Calculated properties

Compound; Symmetry; System; Method; Remark; Result; measured
Mg3Cd4S4Se3; P1; neutral Se vacancy (next to 3 Cd and 1 Mg), 28-atom cell; MS2; -; "calculated largest spacing between adjacent energy levels near the Fermi level 1.617 eV; calculated electronic gap between occupied and empty levels 1.617 eV"; -
ordered In0.25Al0.75N; R3m; (11-20) surface, film thickness 6.4 Å; r2SCAN; -; surface energy 1.9 J m-2; -
Li2SrAsH; Cmcm; (100) surface, 8.4 Å film; SG4; -; ionization potential (IP) 3.6 eV; -
Rb2MnI6; Fm-3m; (111) surface, film thickness 19.2 Å; HISS; -; net spin moment 0.3 μB/atom; -
Zr2CuP; Amm2; neutral Zr-on-Cu antisite (ZrCu), 28-atom supercell, referenced to the pure elements; PBEsol; -; formation energy E_f 2.0 eV; -
CdZn6Se7; R3m; -; r2SCAN; -; "lattice constant a 4.044 Å; length of lattice vector c 69.81 Å"; -
MgSnO3; Cmcm; -; vdW-DF2; -; volume per atom 12 Å^3/atom; -
TiO2; Pnma; (001) surface, 4.5 Å film; PBEsol; -; surface energy 0.8 J m-2; TiO2 (rutile, P42/mnm): mean surface energy 2.2 J/m² (surface enthalpy)
MnBiS2Br; C2/m; (100) surface, film thickness 12.5 Å; r2SCAN; not the ground state; conduction band minimum below the vacuum level 3.9 eV; -
Ta4Mo3WN4; I4mm; -; r2SCAN; -; "density ρ 13.96 g cm⁻³; average nearest-neighbour interatomic distance 2.197 Å; lattice constant a 4.360 Å; length of lattice vector c 15.67 Å; mean shortest distance from Mo to any other atom 2.191 Å; mean shortest distance from W to any other atom 2.194 Å"; -
Ti2WCu4Al; P21/m; (010) surface, film thickness 5.0 Å; r2SCAN; doubtful: the average over energy may be far from the value at the Fermi level itself, and can even change the other way; mean density of states in a window of roughly ±0.2 eV centred on E_F 0.690 states/eV per atom; -
Pb4CdS3Se2; R3m; (11-20) surface, 8.3 Å film; r²SCAN+rVV10+SOC; doubtful: it includes the strain energy of another functional's geometry; surface energy 0.4 J m-2; -
TaIrGe; F-43m; (110) surface, film thickness 8.4 Å; r²SCAN+D3(BJ); -; workfunction 4.4 eV; -
skippenite (Bi2Se2Te); R-3m; -; r²SCAN+D3(BJ); -; "lattice constant a 4.234 Å; length of lattice vector c 29.97 Å"; a = 4.183, c = 29.12 Å (skippenite)
YHf2Rh3; P4/mmm; neutral Rh monovacancy (VRh) (13-fold site), 24-atom supercell, referenced to the pure elements; HSE06; doubtful: it includes the strain energy of another functional's geometry; formation energy E_f 2.8 eV; -
NbSn3S8; -; nanosheet; HSE06; -; calculated largest spacing between adjacent energy levels near the Fermi level 0.529 eV; -
TiMnGa4; P4/mmm; Hf at the Ti position (HfTi), 1/4 substitution; r²SCAN+rVV10; -; energy of substitution 0.7 eV; -
YIrGa; Pnma; (001) surface, 7.7 Å film; SCAN+rVV10; -; workfunction 3.1 eV; -
ordered WS1.5Se0.5; P3m1; Ta at the W position (TaW) (next to 3 S and 3 Se), Ta doping level: 25%; rev-vdW-DF2; doubtful; "total spin magnetic moment of the cell 0.120 μB; maximum local spin moment 0.050 μB"; -
LaAlS3; R-3c; -; HSE06; doubtful: the cell and its end members may not have kept one structure; mixing energy relative to La2S3 and Al2S3 in the R-3c structure 37.13 meV per atom; -
K2Ca2PAs; P4mm; neutral H interstitial (H_{i}), supercell of 24 atoms; r2SCAN; -; "calculated largest spacing between adjacent energy levels near the Fermi level 1.304 eV; calculated electronic gap between occupied and empty levels 0.466 eV"; -
Ir4Bi3AsS4; R3; -; PET-OMAD-S (machine-learned potential); -; bulk elastic modulus 148 GPa; -
Sn5Te7; P-3m1; Br at the Te position (BrTe) (site 1 of 4), 1/21 substitution; r²SCAN+rVV10; -; energy of substitution -0.9 eV; -
ordered Sn0.1Ge0.3Si0.6; Cm; -; HSE06; doubtful: the k-points may have missed a band edge, or a crossing of bands; "calculated largest spacing between adjacent energy levels near the Fermi level 0.694 eV; calculated electronic gap between occupied and empty levels 0.694 eV"; -
AgS2; Pa-3; neutral Ag-on-S antisite, 24-atom cell, S-rich; MACE-MPA-0 (machine-learned potential); -; formation energy E_f 0.8 eV; -
La8Ir3; R-3; -; MACE-MPA-0 (machine-learned potential); -; volume per atom 33 Å^3/atom; -
orthorhombic platinum monosilicide; Pnma; W at the Pt position (WPt), 1/16 substitution; PBEsol; -; energy of substitution 1.3 eV; -
orthorhombic gadolinium nickelate; -; N at the O position (NO) (4-fold site), 1/24 substitution; PBEsol; -; "lattice constant a 5.465 Å; lattice parameter b 7.377 Å; length of lattice vector c 5.214 Å; average bond length at the dopant site (2 nearest neighbors) 1.840 Å; relative change in mean atomic volume 0.009 %"; -
CaCu2GaGe; Imm2; -; r2SCAN; -; mean density of states in a window of roughly ±0.2 eV centred on E_F 0.361 states/eV per atom; -
Cu2ZnIn2SeS4; Cm; -; r2SCAN; -; "mean nearest-neighbour (NN) distance of selenium for a coordination number of 4 2.450 Å; mean nearest-neighbour (NN) distance of sulfur for a coordination number of 4 2.403 Å"; -
W2Ru3Ir3; Pm; neutral Ir monovacancy (VIr) (site 2 of 3), 32-atom supercell, referenced to the pure elements; r²SCAN+D3(BJ)-ATM; doubtful: it includes the strain energy of another functional's geometry; formation energy E_f 3.8 eV; -
RhGeTe; Pbca; -; HISS; -; calculated energy band gap 0.9 eV; -